NbCrPt6 in P4/mmm, neutral Nb vacancy, 32-atom cell, from the pure elements / PBEsol / E_f 2.99 eV
FrHO in Cmc2₁, neutral O self-interstitial (Oᵢ), 36-atom supercell, referenced to the pure elements / PBEsol / E_f 2.33 eV